DFT results

Task: estimate the r2SCAN+rVV10 result for a parallel bilayer of Bi2SeTe2 in AbCaB BcAbC stacking (stacking listed bottom to top, anions in uppercase) (remark: not checked against measurements).
Answer: energy relative to AbCaB CaBcA stacking 118.08 meV per unit cell and vertical distance between the nearest atomic planes of adjacent layers 4.013 Å

Task: estimate the ωB97M(2) with measured sublimation enthalpies and rev-vdW-DF2's formation energy of the solid result for the reaction 10 Ti(CH3)Cl3(g) + Si2Cl6(g) + 5 H2(g) → TiSi2(s) + 9 TiCl4(g) + 10 CH4(g) (remark: the same calculation in ωB97M-V missed its lab check).
Answer: ΔH(298 K) of reaction -10.51 eV

Task: estimate the DD-r2SCAN result for a S_O-Cu_i pair in monoclinic HfO2 in No. 14 (charge-state-specific ground-state geometry) (remark: not checked against measurements).
Answer: relaxation volume for q = -1, E_F at the VBM 23.8 Å^3, defect relaxation volume in charge state -1 at E_F = E_CBM 22.6 Å^3, dE_f/dε_∥ ((001) biaxial strain, tension positive, charge state -1, E_F = E_VBM) -265 meV/% and strain coefficient of the formation energy for uniaxial stress along [100], tension positive, charge state q = -1, E_F = VBM -234 meV/%

Task: estimate the PBEsol + non-self-consistent spin-orbit coupling on rescaled r2SCAN geometries result for Os2Al3 intermetallic in No. 139 (remark: not checked against measurements).
Answer: ballistic conductance per cross-sectional area of the bulk crystal for [1-1-1] transport at room temperature 0.288 ×10¹⁵ S/m²

Q: What does HSE06 give for indium vacancy near the Al2O3/In0.5Ga0.5As(110) interface (2.6 Å toward the In0.5Ga0.5As interior from interface 2, at the lower (110) face of In0.5Ga0.5As against Al2O3, 4 As neighbour shell) (remark: one site in one model; one charge is only metastable; includes a wider rearrangement of the stack; the carrier is trapped on other atoms nearby; the defect moves or rebonds away from this site; not converged with the cell's size; an unsure charge correction; this method missed its lab check)?
A: The trap energy E_T − E_V for the -1/-2 transition, with respect to the In0.5Ga0.5As valence band is 1.07 eV, the depth of the (-1/-2) level below the In0.5Ga0.5As conduction band minimum is -0.55 eV, the E_t − E_v (-1/-2), a-Al2O3 is 4.37 eV and the CTL (-1/-2) depth below the a-Al2O3 CBM is 1.06 eV.

Q: What does HSE06 give for Au on Al's site in wurtzite AlN in P63mc (net spin 3 μB at charge +1 and 2 μB at charge 0) (remark: such values missed their lab check)?
A: The emission FWHM at 0 K for electron capture in charge state +1 is 0.40 eV and the photoluminescence linewidth at 0 K for recombination of a valence-band hole with the defect in charge state 0 is 0.41 eV.

Task: estimate the rev-vdW-DF2 result for an ordered monolayer of the sulfonic acid C8H18O3S (R-SO3H → RSO3* + ½ H2, R = octyl) on clean Ta(110) (packing density 3.72 molecules/nm², 2 per supercell).
Answer: count of tail torsion angles in the gauche state 0 per cell, mean number of surface anchoring bonds 3 per molecule and mean bonding distance between oxygen in the molecule and tantalum in the surface 2.27 Å

Task: estimate the optB88-vdW//rev-vdW-DF2 result for HI adsorbed on the Ru(0001) surface precovered with 5.9 × 10^14 C2H5/cm² (simulation cell of 1.02 nm² in the surface plane) (remark: the same calculation in rev-vdW-DF2 missed its lab check on clean surfaces; an adsorbed state may be short-lived; it binds differently on the clean surface).
Answer: ΔE_ads relative to the clean surface (positive = weaker adsorption) 0.46 eV

Task: estimate the HISS + one-dimensional multiphonon theory with HSE06 coupling result for the Pb_Zn defect in sphalerite (ZnS) (μ_tot(q = +2) = 0 μB, μ_tot(q = +1) = 1 μB) (remark: other routes probably dominate; such values missed their lab check badly, and real capture can be far faster).
Answer: direct multiphonon hole capture cross-section at room temperature, charge state +1 4.1e-22 cm²

Q: What does rev-vdW-DF2 give for the band of the rock of NH2 bonded to Si (2 modes per cell) at the reacting site after the step N-H* + Si(nPr)Cl3 → N-Si(nPr)Cl2* + HCl on (0001)-oriented β-Si3N4 with 6.0 NH2 and 6.0 NH surface species per nm² (lateral cell size 1.5 nm²) (remark: not checked against measurements; the product may have lower forms)?
A: The IR intensity per cell from the dynamic dipole normal to the surface is 11 km/mol.

Q: What does RPBE//rev-vdW-DF2 give for *CHCC → *CCC + *H on Mo5Si3(110) (Si-terminated)?
A: The activation barrier relative to the adsorbed reactant is 1.10 eV.

Task: estimate the r2SCAN on r2SCAN+rVV10 geometries result for an O atom (bonded to C, and to 3 Cu of the surface) of intact adsorbed OCH3 on clean Cu(111) (surface coverage 1.14 nm⁻²).
Answer: Bader effective charge of oxygen in the ground state -1.14 e, net Bader charge of the core-ionized oxygen atom, core-hole charge included -0.74 e and adsorbate's uptake of Bader electrons in response to core ionisation (overstates the charge transfer) 0.47